Computed values

Crystal & System & Functional & Remark & Result \\
\hline
SiHMe3 adsorbed on bare Ru(0001) & coverage 0.99 per nm², intact & r2SCAN+rVV10 & at best metastable, as a reacted form is lower in r2SCAN+rVV10 & Q$_{Bader}$(adsorbate), net 0.00 e; ΔWF on adsorption -0.55 eV \\
CH3OH adsorbed on Mo(110) precovered with 1.7 PhEt per nm² & 1.75 nm² cell, PhEt: ethylbenzene & rev-vdW-DF2 & the search may have missed a lower arrangement of the layer & adsorbate net charge from Bader charge analysis -0.07 e; adsorption-induced work function shift Δφ -0.18 eV; highest harmonic vibrational frequency of the adsorbate 3371 cm^-1 \\
hexafluorobutadiene adsorbed on amorphous SiO2 with 4.1 OH per nm² & non-dissociative adsorption, θ = 0.69 nm⁻² & r2SCAN+rVV10 & one small patch, and a learned potential made the glass; the surface is metastable, as it has a lower form & Q$_{Bader}$(adsorbate), net -0.02 e; E$_{vac}$(after adsorption) − E$_{vac}$(before adsorption) 0.01 eV \\
NH$_3$ adsorbed on the Rh(111) surface with 1.3 preadsorbed acetylacetonate ligands per nm² & 1.57 nm² cell, acac: acetylacetonate & rev-vdW-DF2 & - & adsorbate net charge from Bader charge analysis 0.21 e; adsorption-induced work function shift Δφ -0.38 eV; highest harmonic vibrational frequency of the adsorbate 3440 cm^-1 \\
PH$_3$ adsorbed on aminated monoclinic HfO$_2$(001), with 3.8 bridging NH$_2$ and 3.8 bridging OH per nm² & non-dissociative adsorption, θ = 0.95 nm⁻² & r2SCAN+rVV10 & the surface is metastable, as it has a lower form & Q$_{Bader}$(adsorbate), net 0.05 e; E$_{vac}$(after adsorption) − E$_{vac}$(before adsorption) -0.37 eV \\
Ir(111) with adsorbed AlF$_2$ & - & rev-vdW-DF2 & - & adsorbate net charge from Bader charge analysis 0.65 e; work function change upon adsorption at one adsorbate per 1.03 nm² 0.58 eV; highest harmonic vibrational frequency of the adsorbate 831 cm^-1 \\
P(OMe)3 adsorbed on hydroxylated α-Al2O3(0001), with 15.3 bridging OH per nm² & non-dissociative adsorption, θ = 0.73 nm⁻² & r2SCAN+rVV10 & - & Q$_{Bader}$(adsorbate), net 0.01 e; E$_{vac}$(after adsorption) − E$_{vac}$(before adsorption) 0.18 eV \\
Zr(NMe2)4 adsorbed on Si(100)-(2×1), with one F on each dimer atom & coverage 0.85 per nm², intact & r2SCAN+rVV10 & at best metastable, as a reacted form is lower in r2SCAN+rVV10 & Q$_{Bader}$(adsorbate), net 0.13 e; E$_{vac}$(after adsorption) − E$_{vac}$(before adsorption) -1.46 eV \\